Relaxed structures from a DFT study of N on Si's site at the Si core of the basal 90° Shockley partial in SiC (P63mc)

They can include metastable forms and reference structures, such as a clean host or a free molecule. Learned potentials proposed many of the starting structures, and made any amorphous part.

The defect in the dipole's cell (C448NSi447, charge +1), relaxed in r2SCAN:
896
Lattice="19.5527 -20.1928 -1.5565 17.7566 20.1928 1.5522 0 0 12.3107" pbc="T T T"
Si 8.972 -2.386 -0.184
C 8.888 -5.505 -0.061
C 17.573 -17.962 -0.01
Si 19.366 -17.341 -0.006
C 19.453 -15.448 -0.008
Si 15.945 -14.788 -0.006
Si 21.243 -14.824 -0.01
C 15.973 -12.899 -0.008
C 21.283 -12.921 -0.013
Si 14.211 -12.267 -0.007
Si 19.513 -12.286 -0.011
Si 24.853 -12.312 -0.021
C 14.206 -10.396 -0.009
C 19.521 -10.394 -0.011
C 24.865 -10.399 -0.018
Si 12.43 -9.785 -0.01
Si 17.744 -9.763 -0.01
Si 23.085 -9.756 -0.014
Si 28.432 -9.762 -0.022
C 12.411 -7.913 -0.016
C 17.721 -7.87 -0.01
C 23.078 -7.842 -0.013
C 28.439 -7.83 -0.02
Si 8.881 -7.354 -0.032
Si 14.171 -7.279 -0.01
Si 19.49 -7.241 -0.01
Si 24.861 -7.197 -0.014
Si 30.231 -7.205 -0.024
C 14.13 -5.403 -0.008
C 19.437 -5.35 -0.009
C 24.835 -5.277 -0.013
C 30.252 -5.286 -0.029
Si 10.643 -4.887 -0.017
Si 5.404 -4.813 -0.019
Si 15.875 -4.746 -0.006
Si 21.201 -4.709 -0.013
Si 32.069 -4.683 -0.015
Si 26.623 -4.595 -0.001
C 10.651 -3.056 -0.007
C 5.484 -2.927 -0.017
C 15.777 -2.855 0.001
C 21.089 -2.813 -0.016
C 32.142 -2.772 -0.018
C 26.58 -2.623 0.032
Si 13.99 -2.253 0.004
Si 3.782 -2.239 0.012
Si 19.269 -2.2 -0.008
Si 24.66 -2.113 -0.003
Si 30.356 -2.099 -0.039
C 13.792 -0.365 0.029
C 19.066 -0.314 -0.005
C 35.981 -0.3 -0.006
C 4.045 -0.347 0.073
Si 5.926 0.242 0.124
Si 11.994 0.229 0.073
Si 27.187 0.566 0.431
Si 9.405 0.204 1.203
C 8.068 -3.029 1.364
Si 25.092 0.539 1.426
C 8.969 2.095 1.413
C 20.223 -17.98 1.537
Si 22.035 -17.363 1.539
C 22.117 -15.467 1.531
C 16.808 -15.428 1.532
Si 23.919 -14.853 1.522
Si 18.587 -14.805 1.53
C 13.329 -12.875 1.533
C 18.624 -12.91 1.528
C 23.953 -12.94 1.52
Si 16.86 -12.276 1.529
Si 22.179 -12.296 1.525
C 11.551 -10.405 1.531
C 16.861 -10.394 1.529
C 22.191 -10.395 1.525
C 27.539 -10.409 1.517
Si 9.772 -9.807 1.53
Si 15.086 -9.771 1.53
Si 20.409 -9.762 1.528
Si 25.76 -9.757 1.521
C 9.763 -7.944 1.515
C 15.063 -7.889 1.528
C 20.392 -7.861 1.528
C 25.761 -7.832 1.523
Si 11.528 -7.323 1.529
Si 16.825 -7.254 1.53
Si 22.167 -7.227 1.526
Si 27.545 -7.187 1.52
C 6.253 -5.458 1.518
C 11.508 -5.463 1.531
C 16.774 -5.368 1.532
C 22.12 -5.33 1.526
C 27.551 -5.259 1.521
Si 8.026 -4.878 1.459
Si 13.241 -4.785 1.531
Si 18.528 -4.725 1.531
Si 23.892 -4.677 1.522
Si 29.379 -4.654 1.522
C 2.878 -2.871 1.543
C 13.168 -2.895 1.543
C 18.419 -2.831 1.534
C 23.782 -2.78 1.517
C 29.446 -2.755 1.523
Si 6.367 -2.359 1.528
Si 11.395 -2.31 1.528
Si 16.614 -2.216 1.542
Si 21.945 -2.178 1.524
Si 33.097 -2.169 1.526
C 21.712 -0.294 1.515
C 33.316 -0.273 1.502
Si 19.909 0.328 1.533
Si 35.136 0.341 1.526
Si 29.935 0.408 1.527
C 19.738 2.219 1.541
Si 5.178 2.795 1.545
Si 10.755 2.757 1.515
Si 16.164 2.821 1.547
Si 21.478 2.864 1.54
C 5.247 4.696 1.535
C 10.691 4.66 1.53
C 16.077 4.712 1.544
C 21.407 4.746 1.547
Si 7.056 5.306 1.508
Si 12.473 5.316 1.539
Si 17.846 5.354 1.545
C 7.077 7.229 1.524
C 12.446 7.227 1.54
C 17.804 7.249 1.545
C 28.43 7.331 1.55
Si 10.655 7.854 1.536
Si 16.016 7.87 1.543
Si 21.346 7.887 1.547
C 10.658 9.774 1.538
C 16.008 9.766 1.543
C 21.33 9.763 1.545
C 26.644 9.778 1.542
Si 14.229 10.405 1.541
Si 19.558 10.396 1.545
Si 24.867 10.382 1.543
C 24.864 12.249 1.538
C 14.247 12.314 1.543
C 19.569 12.287 1.545
Si 16.036 12.933 1.545
Si 21.345 12.898 1.544
C 16.086 14.829 1.547
C 21.384 14.78 1.544
Si 17.883 15.452 1.549
Si 27.66 -2.092 1.577
C 11.157 -0.421 1.594
C 1.328 -0.316 1.553
C 16.406 -0.33 1.561
Si 3.141 0.302 1.569
Si 14.579 0.286 1.585
C 3.346 2.193 1.553
C 14.392 2.178 1.551
C 30.097 2.298 1.567
C 24.918 2.393 1.559
Si 31.869 2.905 1.551
Si 26.663 3.017 1.616
C 31.927 4.788 1.551
C 26.669 4.863 1.586
Si 23.153 5.407 1.554
Si 28.431 5.473 1.557
C 23.124 7.282 1.551
Si 26.654 7.921 1.553
C 17.988 17.349 1.556
Si 16.238 17.997 1.552
C 28.192 -0.244 1.736
C 6.74 -0.524 1.76
C 8.274 -0.527 2.472
Si 8.805 -2.358 2.907
Si 8.881 -7.34 3.049
C 8.876 -5.481 3.022
Si 26.614 -4.634 3.048
C 26.559 -2.706 3.03
Si 24.674 -2.126 3.029
C 24.37 -0.242 2.993
C 30.784 -0.236 3.044
Si 22.551 0.357 3.041
Si 7.941 2.718 2.972
C 7.954 4.641 3.025
C 17.567 -17.961 3.073
Si 19.362 -17.34 3.074
C 19.45 -15.447 3.07
Si 15.955 -14.774 3.071
Si 21.24 -14.823 3.068
C 15.979 -12.892 3.07
C 21.282 -12.921 3.064
Si 14.213 -12.268 3.072
Si 19.512 -12.287 3.068
Si 24.855 -12.314 3.056
C 14.208 -10.399 3.07
C 19.52 -10.395 3.067
C 24.866 -10.401 3.06
Si 12.433 -9.791 3.07
Si 17.743 -9.764 3.069
Si 23.084 -9.76 3.064
Si 28.432 -9.762 3.057
C 12.418 -7.924 3.063
C 17.72 -7.872 3.068
C 23.074 -7.848 3.064
C 28.438 -7.83 3.061
Si 14.173 -7.281 3.066
Si 19.489 -7.241 3.067
Si 24.855 -7.206 3.062
Si 30.23 -7.206 3.068
C 14.133 -5.404 3.066
C 19.437 -5.35 3.069
C 24.826 -5.293 3.058
C 30.254 -5.285 3.076
Si 5.405 -4.819 3.067
Si 10.616 -4.831 3.051
Si 15.874 -4.745 3.071
Si 21.201 -4.709 3.066
Si 32.078 -4.693 3.071
C 5.489 -2.941 3.075
C 10.573 -2.936 3.058
C 15.774 -2.851 3.078
C 21.09 -2.813 3.067
C 32.164 -2.794 3.078
Si 3.776 -2.249 3.082
Si 13.981 -2.247 3.086
Si 19.272 -2.2 3.074
Si 30.395 -2.11 3.069
C 3.962 -0.351 3.112
C 13.707 -0.365 3.141
C 19.077 -0.314 3.078
C 35.976 -0.299 3.079
Si 5.759 0.239 3.148
Si 0.488 0.322 3.096
Si 17.264 0.312 3.089
Si 32.545 0.371 3.069
C 6.065 2.13 3.068
C 11.668 2.12 3.087
C 17.085 2.204 3.085
C 22.361 2.244 3.083
C 32.713 2.262 3.083
C 27.542 2.388 3.14
Si 13.46 2.783 3.09
Si 18.839 2.841 3.082
Si 24.069 2.937 3.097
Si 34.488 2.876 3.082
Si 29.294 3.015 3.092
C 13.383 4.681 3.081
C 18.753 4.727 3.084
C 24.038 4.803 3.106
C 29.307 4.861 3.089
Si 9.76 5.278 3.064
Si 15.163 5.335 3.083
Si 20.511 5.371 3.087
Si 31.079 5.448 3.087
Si 25.783 5.46 3.113
C 9.759 7.208 3.073
C 15.126 7.239 3.082
C 20.471 7.258 3.087
C 25.773 7.318 3.099
Si 7.978 7.861 3.067
Si 13.335 7.861 3.081
Si 18.688 7.877 3.084
Si 23.996 7.904 3.093
Si 29.315 7.929 3.087
C 13.332 9.769 3.081
C 18.674 9.764 3.083
C 23.983 9.768 3.085
Si 11.553 10.42 3.078
Si 16.899 10.4 3.082
Si 22.211 10.39 3.084
C 11.565 12.346 3.079
C 16.915 12.299 3.083
C 22.215 12.269 3.082
Si 18.696 12.919 3.085
Si 23.988 12.867 3.076
Si 13.362 12.955 3.08
C 18.746 14.809 3.087
C 13.401 14.858 3.081
Si 20.532 15.427 3.086
Si 15.212 15.471 3.086
C 15.309 17.372 3.089
Si 18.899 17.98 3.096
Si 11.824 0.22 3.188
Si 27.847 0.575 3.357
Si 8.336 0.213 4.294
C 8.053 -3.007 4.497
Si 29.965 0.56 4.527
C 8.796 2.081 4.503
C 20.221 -17.979 4.612
Si 22.031 -17.36 4.614
C 22.116 -15.465 4.605
C 16.802 -15.431 4.611
Si 23.918 -14.851 4.597
Si 18.584 -14.808 4.61
C 13.327 -12.881 4.611
C 18.623 -12.912 4.608
C 23.952 -12.94 4.596
Si 16.859 -12.277 4.61
Si 22.178 -12.297 4.602
C 11.551 -10.411 4.609
C 16.861 -10.394 4.609
C 22.19 -10.396 4.603
C 27.538 -10.41 4.595
Si 9.774 -9.809 4.604
Si 15.086 -9.77 4.608
Si 20.409 -9.762 4.605
Si 25.759 -9.758 4.599
C 9.765 -7.947 4.588
C 15.063 -7.888 4.607
C 20.392 -7.86 4.606
C 25.757 -7.834 4.601
Si 11.528 -7.321 4.593
Si 16.824 -7.254 4.607
Si 22.168 -7.227 4.604
Si 27.541 -7.187 4.6
C 6.254 -5.465 4.599
C 11.506 -5.457 4.584
C 16.773 -5.369 4.609
C 22.124 -5.327 4.604
C 27.528 -5.254 4.601
Si 8.018 -4.868 4.558
Si 13.247 -4.796 4.605
Si 18.527 -4.726 4.609
Si 23.901 -4.679 4.598
Si 29.329 -4.609 4.599
C 2.88 -2.865 4.623
C 13.182 -2.916 4.614
C 18.418 -2.833 4.612
C 23.812 -2.768 4.592
C 29.317 -2.624 4.596
Si 11.414 -2.364 4.628
Si 6.371 -2.3 4.611
Si 16.616 -2.217 4.617
Si 21.96 -2.182 4.603
Si 33.11 -2.169 4.612
Si 27.367 -2.107 4.614
C 1.341 -0.317 4.645
C 16.419 -0.331 4.625
C 21.745 -0.295 4.602
C 26.812 -0.275 4.592
C 33.335 -0.275 4.623
Si 14.603 0.288 4.641
Si 19.918 0.328 4.616
Si 35.141 0.341 4.626
Si 25.1 0.398 4.557
C 3.361 2.187 4.637
C 14.407 2.181 4.624
C 19.741 2.217 4.625
C 24.974 2.286 4.618
C 30.154 2.405 4.619
Si 10.686 2.684 4.599
Si 5.198 2.78 4.629
Si 16.171 2.824 4.623
Si 21.481 2.862 4.625
Si 31.904 2.949 4.62
Si 26.675 3.001 4.644
C 10.657 4.619 4.61
C 5.254 4.686 4.616
C 16.08 4.713 4.621
C 21.409 4.744 4.63
C 26.672 4.842 4.649
C 31.946 4.818 4.624
Si 7.063 5.292 4.587
Si 12.455 5.296 4.616
Si 17.848 5.355 4.622
Si 23.156 5.407 4.64
Si 28.435 5.462 4.633
C 7.08 7.221 4.602
C 12.438 7.216 4.617
C 17.805 7.25 4.623
C 23.126 7.28 4.635
C 28.431 7.322 4.627
Si 10.653 7.854 4.613
Si 16.017 7.871 4.621
Si 21.346 7.886 4.628
Si 26.655 7.909 4.638
C 10.657 9.774 4.615
C 16.008 9.766 4.621
C 21.331 9.762 4.623
C 26.644 9.768 4.625
Si 14.229 10.407 4.619
Si 19.558 10.395 4.623
Si 24.869 10.382 4.622
C 14.247 12.315 4.62
C 19.569 12.285 4.623
C 24.866 12.251 4.615
Si 16.036 12.933 4.622
Si 21.344 12.896 4.622
C 16.086 14.829 4.625
C 21.383 14.777 4.624
Si 17.883 15.452 4.627
C 17.989 17.352 4.634
Si 16.237 17.997 4.632
C 6.589 -0.404 4.689
Si 3.168 0.297 4.67
C 11.027 -0.534 4.838
C 9.482 -0.555 5.513
Si 8.972 -2.386 5.971
Si 27.542 0.54 6.029
C 17.564 -17.964 6.149
C 19.45 -15.449 6.148
Si 15.939 -14.791 6.149
Si 21.241 -14.825 6.146
C 15.971 -12.902 6.148
C 21.282 -12.922 6.143
Si 14.209 -12.269 6.149
Si 19.512 -12.288 6.145
Si 24.853 -12.313 6.134
C 14.206 -10.398 6.147
C 19.521 -10.395 6.145
C 24.864 -10.4 6.138
Si 12.431 -9.788 6.146
Si 17.743 -9.763 6.146
Si 23.082 -9.76 6.141
Si 28.432 -9.762 6.135
C 12.412 -7.915 6.14
C 17.721 -7.871 6.146
C 23.072 -7.85 6.142
C 28.437 -7.831 6.138
Si 8.882 -7.354 6.123
Si 14.171 -7.28 6.146
Si 19.49 -7.242 6.145
Si 24.853 -7.209 6.14
Si 30.228 -7.203 6.134
C 8.887 -5.505 6.094
C 14.13 -5.404 6.148
C 19.438 -5.351 6.146
C 24.821 -5.299 6.142
C 30.247 -5.279 6.13
Si 10.642 -4.886 6.138
Si 5.404 -4.814 6.136
Si 15.875 -4.747 6.149
Si 21.202 -4.711 6.143
Si 32.068 -4.682 6.14
C 10.651 -3.056 6.148
C 5.484 -2.927 6.138
C 21.093 -2.813 6.143
C 32.137 -2.773 6.137
Si 30.347 -2.094 6.133
C 24.375 -0.264 6.144
C 30.616 -0.197 6.134
Si 32.472 0.381 6.148
C 11.694 2.121 6.142
Si 7.952 2.721 6.091
C 7.958 4.644 6.125
Si 9.76 5.282 6.144
Si 7.978 7.861 6.144
Si 19.362 -17.342 6.151
Si 26.608 -4.644 6.156
C 15.777 -2.856 6.156
C 26.542 -2.725 6.181
Si 13.99 -2.253 6.159
Si 3.782 -2.239 6.168
Si 19.272 -2.202 6.15
Si 24.67 -2.156 6.154
C 13.791 -0.365 6.183
C 4.045 -0.347 6.228
C 19.075 -0.315 6.157
C 35.982 -0.3 6.163
Si 11.994 0.229 6.227
Si 0.481 0.323 6.175
Si 17.253 0.311 6.168
Si 22.543 0.356 6.155
C 6.096 2.139 6.185
C 17.082 2.203 6.165
C 22.386 2.24 6.165
C 32.689 2.264 6.164
C 27.551 2.353 6.152
Si 13.471 2.795 6.154
Si 18.838 2.84 6.163
Si 24.111 2.909 6.159
Si 34.476 2.873 6.165
Si 29.299 2.991 6.159
C 13.387 4.688 6.156
C 18.752 4.726 6.163
C 24.055 4.773 6.178
C 29.304 4.842 6.169
Si 15.165 5.339 6.157
Si 20.51 5.37 6.166
Si 25.812 5.398 6.21
Si 31.075 5.44 6.164
C 9.76 7.21 6.15
C 15.127 7.24 6.158
C 20.469 7.257 6.165
C 25.785 7.276 6.187
Si 13.336 7.86 6.155
Si 18.687 7.877 6.162
Si 24.006 7.889 6.173
Si 29.314 7.921 6.167
C 13.333 9.767 6.156
C 18.674 9.764 6.162
C 23.99 9.757 6.162
Si 11.554 10.416 6.156
Si 16.898 10.4 6.161
Si 22.215 10.384 6.162
C 11.569 12.336 6.158
C 16.915 12.3 6.162
C 22.217 12.264 6.16
Si 18.697 12.919 6.162
Si 23.99 12.863 6.156
Si 13.364 12.952 6.161
C 18.746 14.81 6.165
C 13.406 14.854 6.165
Si 20.533 15.429 6.165
Si 15.215 15.469 6.166
C 15.316 17.369 6.171
Si 18.901 17.98 6.177
Si 5.926 0.242 6.279
Si 9.405 0.204 7.358
C 8.068 -3.029 7.519
C 27.977 -0.282 7.495
Si 8.026 -4.878 7.614
C 8.969 2.095 7.569
C 20.222 -17.98 7.692
Si 22.034 -17.364 7.694
C 22.117 -15.467 7.686
C 16.8 -15.432 7.687
Si 23.918 -14.853 7.677
Si 18.582 -14.808 7.685
C 13.327 -12.882 7.689
C 18.622 -12.912 7.684
C 23.953 -12.941 7.676
Si 16.858 -12.278 7.685
Si 22.178 -12.297 7.681
C 11.55 -10.412 7.685
C 16.861 -10.396 7.684
C 22.19 -10.396 7.681
C 27.539 -10.409 7.674
Si 9.774 -9.809 7.683
Si 15.086 -9.772 7.685
Si 20.409 -9.763 7.683
Si 25.759 -9.758 7.677
C 9.764 -7.945 7.669
C 15.063 -7.89 7.683
C 20.391 -7.862 7.684
C 25.759 -7.834 7.679
Si 11.529 -7.323 7.684
Si 16.825 -7.255 7.685
Si 22.167 -7.23 7.682
Si 27.544 -7.189 7.681
C 6.254 -5.458 7.673
C 11.508 -5.463 7.686
C 16.773 -5.37 7.687
C 22.12 -5.333 7.683
C 27.546 -5.265 7.684
Si 13.241 -4.785 7.686
Si 18.527 -4.727 7.686
Si 23.893 -4.686 7.682
Si 29.366 -4.645 7.681
C 2.878 -2.871 7.698
C 13.168 -2.895 7.697
C 18.417 -2.833 7.689
C 23.789 -2.784 7.684
C 29.415 -2.738 7.682
Si 6.367 -2.359 7.683
Si 11.395 -2.31 7.683
Si 16.613 -2.217 7.697
Si 21.95 -2.187 7.686
Si 33.089 -2.167 7.685
Si 27.603 -2.09 7.662
C 11.157 -0.421 7.749
C 1.331 -0.317 7.71
C 16.403 -0.331 7.714
C 21.732 -0.299 7.691
C 33.305 -0.273 7.686
Si 3.143 0.301 7.726
Si 14.577 0.285 7.739
Si 19.913 0.326 7.697
Si 35.129 0.34 7.696
Si 29.773 0.434 7.705
Si 25.089 0.476 7.667
C 3.347 2.193 7.709
C 14.391 2.178 7.706
C 19.748 2.217 7.7
C 24.994 2.296 7.715
C 30.053 2.313 7.714
Si 5.179 2.795 7.701
Si 10.755 2.757 7.671
Si 16.162 2.821 7.702
Si 21.49 2.863 7.702
Si 31.846 2.902 7.703
C 5.247 4.696 7.691
C 10.69 4.66 7.686
C 16.075 4.712 7.699
C 21.411 4.743 7.705
C 31.917 4.785 7.704
Si 7.056 5.306 7.663
Si 12.472 5.316 7.694
Si 17.844 5.355 7.7
Si 23.162 5.391 7.713
Si 28.439 5.442 7.717
C 7.077 7.229 7.68
C 12.446 7.227 7.695
C 17.802 7.249 7.7
C 23.127 7.268 7.708
C 28.429 7.308 7.706
Si 10.655 7.854 7.691
Si 16.015 7.871 7.699
Si 21.348 7.882 7.703
Si 26.659 7.908 7.712
C 10.657 9.773 7.694
C 16.007 9.766 7.699
C 21.333 9.759 7.7
C 26.647 9.768 7.699
Si 14.228 10.405 7.698
Si 19.56 10.394 7.7
Si 24.871 10.378 7.699
C 24.866 12.245 7.693
C 14.247 12.313 7.7
C 19.571 12.285 7.7
Si 16.036 12.932 7.701
Si 21.346 12.896 7.699
C 16.086 14.828 7.705
C 21.385 14.778 7.7
Si 17.883 15.451 7.706
C 17.989 17.349 7.713
Si 16.239 17.997 7.711
Si 26.772 2.81 7.804
C 26.714 4.726 7.764
C 6.74 -0.524 7.915
C 8.274 -0.527 8.627
Si 8.805 -2.358 9.062
Si 7.941 2.718 9.127
C 17.56 -17.962 9.223
Si 19.358 -17.341 9.226
C 19.448 -15.448 9.225
Si 15.951 -14.777 9.228
Si 21.239 -14.823 9.223
C 15.978 -12.894 9.226
C 21.281 -12.921 9.22
Si 14.211 -12.272 9.228
Si 19.511 -12.287 9.223
Si 24.855 -12.314 9.212
C 14.208 -10.401 9.225
C 19.52 -10.395 9.223
C 24.867 -10.4 9.216
Si 12.433 -9.792 9.223
Si 17.742 -9.765 9.224
Si 23.085 -9.758 9.219
Si 28.432 -9.761 9.215
C 12.418 -7.925 9.217
C 17.72 -7.872 9.224
C 23.077 -7.845 9.22
C 28.438 -7.829 9.22
Si 8.881 -7.34 9.203
Si 14.173 -7.281 9.22
Si 19.489 -7.243 9.223
Si 24.859 -7.201 9.218
Si 30.229 -7.203 9.223
C 8.876 -5.481 9.177
C 14.133 -5.404 9.221
C 19.436 -5.352 9.225
C 24.834 -5.284 9.218
C 30.249 -5.283 9.229
Si 5.405 -4.819 9.222
Si 10.616 -4.83 9.206
Si 15.874 -4.745 9.226
Si 21.2 -4.713 9.222
Si 32.069 -4.684 9.224
Si 26.625 -4.609 9.215
C 5.489 -2.942 9.23
C 10.573 -2.936 9.213
C 15.773 -2.852 9.233
C 21.088 -2.818 9.223
C 32.142 -2.779 9.229
C 26.581 -2.657 9.201
Si 3.777 -2.249 9.238
Si 13.98 -2.247 9.241
Si 19.269 -2.202 9.228
Si 24.695 -2.147 9.205
Si 30.36 -2.1 9.225
C 19.066 -0.317 9.228
C 24.446 -0.262 9.204
C 35.979 -0.3 9.236
C 30.64 -0.214 9.206
Si 17.258 0.311 9.241
Si 22.566 0.357 9.221
Si 32.467 0.375 9.22
C 6.065 2.13 9.224
C 11.667 2.12 9.242
C 17.084 2.204 9.238
C 22.392 2.24 9.238
C 32.684 2.261 9.237
Si 13.458 2.783 9.245
Si 18.838 2.842 9.235
Si 34.471 2.872 9.236
C 7.955 4.641 9.181
C 13.382 4.681 9.236
C 18.751 4.728 9.237
Si 9.76 5.278 9.22
Si 15.161 5.335 9.238
Si 20.509 5.371 9.24
Si 31.076 5.439 9.247
C 9.759 7.208 9.229
C 15.125 7.239 9.237
C 20.469 7.258 9.24
C 25.783 7.281 9.247
Si 7.978 7.861 9.222
Si 13.334 7.861 9.236
Si 18.687 7.877 9.239
Si 24.006 7.891 9.243
Si 29.313 7.919 9.244
C 13.332 9.769 9.236
C 18.674 9.764 9.238
C 23.989 9.758 9.238
Si 11.552 10.42 9.233
Si 16.899 10.4 9.238
Si 22.215 10.385 9.239
C 11.564 12.347 9.235
C 16.916 12.299 9.239
C 22.217 12.265 9.237
Si 18.697 12.918 9.24
Si 23.99 12.866 9.231
Si 13.36 12.957 9.237
C 18.746 14.808 9.243
C 13.398 14.861 9.238
Si 20.533 15.426 9.241
Si 15.209 15.472 9.242
C 15.304 17.373 9.246
C 3.964 -0.351 9.268
C 13.705 -0.365 9.296
Si 5.76 0.239 9.303
Si 11.823 0.22 9.343
Si 0.489 0.321 9.252
Si 24.115 2.909 9.269
Si 29.304 3.005 9.28
C 24.055 4.774 9.252
C 29.301 4.847 9.256
Si 25.811 5.407 9.267
Si 18.9 17.979 9.252
C 27.647 2.161 9.495
N 28.055 0.77 10.111
Si 8.337 0.213 10.45
Si 29.797 0.61 10.642
C 9.765 -7.946 10.742
Si 11.527 -7.321 10.747
C 11.506 -5.457 10.739
Si 8.018 -4.869 10.713
C 8.054 -3.007 10.653
C 21.715 -0.299 10.741
C 8.796 2.081 10.659
Si 7.063 5.292 10.743
C 20.22 -17.978 10.764
Si 22.031 -17.36 10.767
C 22.116 -15.465 10.76
C 16.804 -15.431 10.766
Si 23.918 -14.851 10.752
Si 18.584 -14.807 10.765
C 13.327 -12.882 10.768
C 18.623 -12.911 10.763
C 23.952 -12.939 10.751
Si 16.859 -12.277 10.765
Si 22.178 -12.296 10.757
C 11.551 -10.406 10.762
C 16.86 -10.394 10.764
C 22.191 -10.394 10.758
C 27.538 -10.41 10.75
Si 9.774 -9.808 10.757
Si 15.086 -9.77 10.763
Si 20.41 -9.761 10.761
Si 25.76 -9.755 10.755
C 15.062 -7.888 10.761
C 20.393 -7.86 10.761
C 25.76 -7.829 10.757
Si 16.824 -7.254 10.763
Si 22.17 -7.225 10.76
Si 27.541 -7.178 10.758
C 6.254 -5.464 10.754
C 16.772 -5.369 10.764
C 22.126 -5.327 10.76
C 27.531 -5.238 10.762
Si 13.247 -4.796 10.76
Si 18.526 -4.727 10.764
Si 23.903 -4.674 10.757
Si 29.331 -4.605 10.756
C 2.88 -2.865 10.778
C 13.182 -2.916 10.769
C 18.415 -2.834 10.766
C 23.814 -2.773 10.752
C 29.331 -2.637 10.753
Si 11.414 -2.364 10.783
Si 6.372 -2.3 10.766
Si 16.614 -2.217 10.772
Si 21.957 -2.182 10.756
Si 33.101 -2.167 10.761
Si 27.436 -1.991 10.768
C 6.59 -0.404 10.845
C 1.345 -0.317 10.799
C 16.415 -0.331 10.779
C 33.309 -0.273 10.754
Si 3.17 0.297 10.825
Si 14.601 0.287 10.796
Si 19.905 0.326 10.76
Si 35.127 0.341 10.77
Si 25.224 0.42 10.756
C 3.361 2.187 10.792
C 14.406 2.181 10.779
C 19.74 2.218 10.771
C 24.991 2.295 10.801
C 30.15 2.403 10.799
Si 10.686 2.684 10.755
Si 5.199 2.78 10.784
Si 16.17 2.825 10.776
Si 21.481 2.864 10.774
Si 31.894 2.944 10.786
C 10.657 4.619 10.765
C 5.254 4.686 10.771
C 16.079 4.714 10.775
C 21.408 4.746 10.777
C 26.683 4.82 10.817
C 31.941 4.813 10.784
Si 12.455 5.296 10.772
Si 17.847 5.356 10.776
Si 23.155 5.406 10.782
Si 28.436 5.454 10.802
C 7.08 7.221 10.758
C 12.438 7.216 10.772
C 17.804 7.251 10.777
C 23.124 7.28 10.779
C 28.432 7.317 10.787
Si 10.653 7.854 10.768
Si 16.016 7.871 10.776
Si 21.346 7.886 10.778
Si 26.657 7.909 10.784
C 10.657 9.774 10.77
C 16.007 9.767 10.776
C 21.331 9.762 10.777
C 26.645 9.768 10.773
Si 14.229 10.407 10.774
Si 19.558 10.395 10.777
Si 24.87 10.381 10.775
C 14.246 12.317 10.775
C 19.569 12.285 10.778
C 24.866 12.251 10.769
Si 16.036 12.934 10.777
Si 21.345 12.896 10.777
C 16.085 14.83 10.78
C 21.384 14.777 10.778
Si 17.883 15.453 10.782
C 17.988 17.352 10.789
Si 16.236 17.998 10.786
C 27.107 -0.069 10.916
Si 26.707 2.964 10.885
C 11.027 -0.534 10.993
C 9.483 -0.555 11.669
C 24.305 -0.253 12.24
C 30.569 -0.195 12.21
Si 7.952 2.721 12.246
Si 0.481 0.323 12.324
Si 17.25 0.311 12.321
Si 22.532 0.351 12.275
Si 32.456 0.385 12.27
C 6.096 2.139 12.34
C 11.694 2.121 12.298
C 17.08 2.203 12.317
C 22.365 2.243 12.308
C 32.697 2.264 12.318
Si 13.471 2.795 12.309
Si 18.836 2.84 12.314
Si 24.077 2.938 12.318
Si 34.48 2.872 12.319
C 7.958 4.644 12.281
C 13.387 4.688 12.311
C 18.751 4.727 12.315
C 24.039 4.802 12.318
C 29.302 4.834 12.339
Si 9.76 5.282 12.299
Si 15.166 5.338 12.313
Si 20.509 5.371 12.317
Si 25.791 5.445 12.342
Si 31.071 5.437 12.325
C 9.76 7.211 12.306
C 15.127 7.24 12.314
C 20.47 7.259 12.318
C 25.776 7.308 12.326
Si 7.978 7.861 12.299
Si 13.336 7.86 12.31
Si 18.687 7.878 12.317
Si 23.999 7.901 12.32
Si 29.315 7.927 12.322
C 13.334 9.767 12.311
C 18.673 9.764 12.316
C 23.985 9.766 12.315
Si 11.554 10.416 12.31
Si 16.898 10.4 12.315
Si 22.212 10.388 12.316
C 11.57 12.336 12.311
C 16.915 12.3 12.316
C 22.216 12.267 12.315
Si 18.697 12.919 12.317
Si 23.989 12.864 12.31
Si 13.363 12.954 12.315
C 18.746 14.81 12.32
C 13.404 14.859 12.317
Si 20.533 15.43 12.32
Si 15.212 15.472 12.319
C 15.311 17.372 12.323
Si 18.901 17.98 12.331
C 27.528 2.375 12.439
Si 29.276 2.969 12.353
